- rhombohedral SnIn3Ag8 (#160), uniaxial strain ε = +3% along [0001]: TASK calculated energy band gap 0.00 eV
- tetragonal Bi2YLa (#123): LDA (VWN) calculated energy band gap 0.00 eV
- hexagonal Sn2Se3Te (#187), at the lattice parameters of Ti2Se3Te: r²SCAN+rVV10 calculated energy band gap 0.00 eV
- cubic CuPt4U (#216): WC calculated energy band gap 0.00 eV